Crystal  Symmetry  Case  Method  Remark  Result
2H-MoS2  P63/mmc  interstitial H, 2H polytype, at the measured lattice, charge -1, Cs symmetry, local vibrational mode: the highest of 3, mainly a stretch of S-H  RPBE  rough, as the stretch pulls hard on its neighbours  harmonic wavenumber 1645 cm-1
reaction Ti(CH2)* → Ti* + CH2* on Si-terminated C49-TiSi2(021) (axes a < c < b)  -  -  harmonic transition-state theory on r²SCAN+rVV10//rev-vdW-DF2  the same calculation in rev-vdW-DF2 missed its lab check on barriers; the saddle has no imaginary mode on a rigid slab; an earlier saddle may be higher  log10 of the forward rate constant in s⁻¹ (200 °C) 8.5; log10 of the forward rate constant in s⁻¹ (300 °C) 9.2; log10 of the forward rate constant in s⁻¹ (400 °C) 9.8; log10 of the backward rate constant in s⁻¹ (300 °C, per site at unit coverages) 9.3
amorphous HfO2 with 6.7 OH per nm²  -  reaction Hf(NMe2)4 → HfC8H24N4(H)* (in which the surface's O-H bond parts, with what it took from the surface in brackets; Hf(NMe2)4 = tetrakis(dimethylamido)hafnium) at a full inhibitor layer of bis(dimethylamino)dimethylsilane (bound by SiMe2(NMe2)2 + H* → SiC4H12N* + C2H7N; 1.7 per nm²), 1.19 nm² cell  optB88-vdW//r²SCAN+rVV10  not checked against measurements; one patch of a glass that a learned potential made  transition-state energy (relative to the separated reactants) -0.52 eV; activation barrier (from the adsorbed state) 0.64 eV; shift of the transition-state energy by the inhibitor (inhibited less uninhibited surface, each at its best site) 1.76 eV
the reaction RuOF3* → RuF3* + O* on Ru(0001)  -  -  optB88-vdW//rev-vdW-DF2  this method puts whole depositions too far uphill  reaction energy (each species adsorbed separately) -0.80 eV
gas-phase reaction SiMeF3 → SiF3 + Me  -  -  ωB97M-V//PBE0-D3(BJ)  -  bond dissociation enthalpy at 298 K 435.6 kJ/mol; Gibbs energy of reaction at 298 K and 1 bar 387 kJ/mol; Gibbs energy of reaction at 500 K and 1 bar 354 kJ/mol; Gibbs energy of reaction at 700 K and 1 bar 321 kJ/mol
cubic diamond (C)  -  carbon vacancy adjacent to hydrogen at an interstitial site (V_C–H_i), charge -2, spin 1/2, about Cs symmetry, nucleus: C with 4 C at 1.51 to 1.56 Å, 1.51 Å from the atom with the most spin, mean of 2 alike  DD-PBE0 on HSE06 geometries  -  isotropic ¹³C hyperfine coupling a -7.24 MHz; axial ¹³C hyperfine coupling b (A∥ = a + 2b) 1.83 MHz; net spin on the atom (in its Voronoi cell) 0.008 electrons
aniline adsorbed on hydroxylated α-Al2O3(0001), with 15.3 bridging OH per nm²  -  coverage 0.73 per nm², intact  r²SCAN+rVV10  -  deformation energy of the surface 0.05 eV; deformation energy of the adsorbate 0.02 eV; interaction energy of the deformed adsorbate and surface -0.81 eV; nonlocal dispersion term of the adsorption energy -0.39 eV
otherwise H-covered Si(110)  -  band of the antisymmetric deformation of SiH3 bonded to Ge (4 modes per cell) at the reacting site after the step Si2H6(g) → SiH3* + SiH3* (at two bonded surface atoms (bare Ge and bare Ge)), 1.3 nm² cell  r²SCAN+rVV10  the product may have lower forms  harmonic wavenumber of the band's lowest mode 929 cm-1; harmonic wavenumber of the band's highest mode 950 cm-1
nitrogen substituting for oxygen in amorphous gallium zinc oxide with Ga:Zn = 1:1  -  at an O site originally bonded to Ga at 1.79 Å, Zn at 1.90 Å, Zn at 1.95 Å  HSE06 (relaxed in HSE06)  a learned potential made the glass; not checked against measurements, and a related check on crystals missed; one site in one model  reaction energy of filling the O vacancy (negative if favourable) (from ½N2, charge 0 when empty and -1 when filled, Fermi level at the conduction band minimum) 0.06 eV; reaction energy of filling the O vacancy (negative if favourable) (from ½N2, charge +2 when empty and -1 when filled, Fermi level at the conduction band minimum) -1.78 eV
amorphous 1:1:4 indium-gallium-zinc oxide  -  O vacancy holding one H (charge 0; as H on metal; the missing O was bonded to 4 Zn; nearest metals Zn at 1.5 Å, Zn at 2.3 Å, Zn at 2.9 Å, Zn at 3.1 Å and Zn at 3.2 Å)  HSE06 on r²SCAN geometries  not checked against measurements; a learned potential made the glass; it may ionize in a larger cell; this form is never the stable one in HSE06  standard deviation of the whole ESR pattern from In, Ga and H hyperfine splittings 5.7 mT; standard deviation of the whole ESR pattern from In, Ga and H hyperfine splittings (without the nucleus that adds most) 4.8 mT; participation ratio of the spin (as a share of a cell of about 160 atoms) 0.043
Ni1 Si2  Fm-3m  random distribution of interstitial hydrogen, 2.9 per 100 lattice sites  r²SCAN on PBEsol geometries  -  density of states at the Fermi level 0.23 states/(eV atom)
As2 Se3  C2/m  chlorine at an interstitial site (Cl_i)  r²SCAN+rVV10 with HSE06 band edges  a lower state may be missing; this method missed its lab check  highest stable charge 1 e; lowest stable charge -1 e
a-Si3N4 with 4.3 NH2/nm² and 4.3 NH/nm²  -  reaction NH2* + MeSO3H → O3SMe* + NH3 (MeSO3H = methanesulfonic acid), 1.16 nm² cell, gas at 10 Pa  transition-state theory on optB88-vdW//r²SCAN+rVV10  r2SCAN+rVV10 missed its lab check on sticking probabilities; its edge-sharing tetrahedra may be unusually reactive; one patch of a glass that a learned potential made; the slab has a lower form  log10 of the net rate per site in s⁻¹, ignoring competing reactions (150 °C) 4.4; log10 of the net rate per site in s⁻¹, ignoring competing reactions (250 °C) 3.9; log10 of the net rate per site in s⁻¹, ignoring competing reactions (350 °C) 3.2; log10 of the net rate per site in s⁻¹, ignoring competing reactions (450 °C) 2.7
amorphous 1:3:2 indium-gallium-zinc oxide  -  O atom (bonded to 2 Ga and 1 Zn; 3.02 Å from the defect) at an O vacancy holding two H (charge +2; as one H on metal and a hydroxyl; the missing O was bonded to 2 Ga and 1 Zn; nearest metals Ga at 1.9 Å, Ga at 2.0 Å, Zn at 2.9 Å, Ga at 3.3 Å and Ga at 3.3 Å)  HSE06 on r²SCAN geometries  such values missed their lab check; a learned potential made the glass  quadrupole coupling C_Q of ¹⁷O 5.52 MHz
LaGaO3 in the hexagonal 4H structure  -  stress-free, space group Cc  r²SCAN+rVV10  not checked against measurements; the 4H hexagonal cell's phonons weren't tested  shortest lattice constant 5.509 Å; middle lattice constant 5.522 Å; longest lattice constant 9.178 Å; volume per formula unit 60.50 Å³; largest displacement from an ideal site 0.57 Å
initially clean TiN(100) after adsorption of 11.2 O atoms per nm²  -  reaction O(g) → O(surface), 0.71 nm² cell  r²SCAN+rVV10  not checked against measurements; a rebuilt layer, which a real surface needn't reach; the slab may be too thin  mean reaction energy (from zero up to this coverage) -6.17 eV